Formula	Space group	Case	Functional	Remark	Result
(100) Sc₂PdCu₂ surface	I4/mmm, tetragonal	slab thickness = 9.9 Å	DFT-PBEsol	-	density of states within about 0.2 eV of the Fermi energy 0.557 states/eV per atom
(100) Co₃Pt surface	I4/mmm, tetragonal	slab thickness = 5.4 Å	HSEsol	doubtful: the cells may be in different spin or electronic states, so their differences needn't come from the stated change	work function Φ 4.6 eV
CaCuF₅	C2/c, monoclinic	substitutional yttrium on the calcium site (Y_Ca), sublattice concentration 1/4	DFT-r2SCAN	not the ground state; doubtful: two programs disagree under PBEsol	substitutional energy -4.4 eV
(010) Ca₃Cu₂O₅ surface	Immm, orthorhombic	slab thickness = 7.6 Å	DFT-HSE06	-	computed band gap Eg 0.4 eV
TiPd₃	I4/mmm, tetragonal	substitutional gold on the palladium site (Au_Pd) (site 2 of 2), sublattice concentration 1/24	r2SCAN+rVV10	-	density of states within about 0.4 eV of the Fermi energy 0.524 states/eV per atom
(010) CaZr₅N₆ surface	C2/m, monoclinic	slab thickness = 14.6 Å	DFT-r2SCAN	-	mean nearest-neighbour distance 2.224 Å; film thickness t from the outermost nuclear positions 12.96 Å; shortest nearest-neighbor distance 2.114 Å
MgLaPdSi₂	I4̄m2, tetragonal	-	DFT-PBEsol	-	C33 181.9 GPa; C44 81.17 GPa; Poisson's ratio (Hill) 0.240; isotropic aggregate VP 5.722 km s⁻¹; speed of sound (shear waves, polycrystal) 3.349 km s⁻¹; elastic-constant Debye temperature TD 415.7 K
(0001) Sc₄IrNi₂ surface	R3̄m, rhombohedral	slab thickness = 14.4 Å	DFT-r2SCAN	-	mean nearest-neighbour distance 2.678 Å; film thickness t from the outermost nuclear positions 12.65 Å; shortest nearest-neighbor distance 2.650 Å
ordered PtS₀.₂₅Se₁.₂₅Te₀.₅	Pm, monoclinic	neutral missing tellurium atom (v_Te) (site 2 of 2), cell size N_atoms = 24	r2SCAN+D3(BJ)	-	average outward displacement of the defect's nearest neighbors 0.048 Å; maximum host-atom displacement Δr_max 0.070 Å
Cu₃TaNbO₈	P1, triclinic	-	DFT-HSE06	not the ground state	ρ 6.500 g cm⁻³; mean nearest-neighbour distance 1.903 Å; lattice parameter a 5.197 Å; lattice parameter b 5.442 Å; lattice constant c 6.075 Å; mean bond length at the Nb site for 6-fold coordination 2.009 Å
(110) NaCuC₂ surface	P4/mmm, tetragonal	slab thickness = 10.5 Å	PBEsol+D3(BJ)	-	E_vac − E_CBM 3.9 eV
Al3GaGe4O14	P1	-	DFT-HSE06	doubtful: it includes the strain energy of another functional's geometry	energy relative to the composition-weighted average of Al₂Ge₂O₇ and Ga₂Ge₂O₇ in their C2/c forms 1.465 meV per atom
BaSrCoWO₆	F4̄3m, cubic	neutral missing strontium atom (v_Sr), cell size N_atoms = 40	DFT-r2SCAN	not the ground state	total spin moment per cell 14 Bohr magnetons; maximum local spin moment 2.900 Bohr magnetons
MnPt2O6	P-31m	-	rev-vdW-DF2	-	formation energy -1.0 eV atom⁻¹
ordered Ba₀.₇₅Ca₀.₂₅O	Pm3̄m, cubic	-	DFT-HSE06	doubtful: the cell and its end members may not have kept one structure	energy relative to the composition-weighted average of BaO and CaO in their Fm3̄m forms 125.1 meV per atom
B₅N₄As	Imm2, orthorhombic	-	TASK	-	density of states within about 0.4 eV of the Fermi energy 0.015 states/eV per atom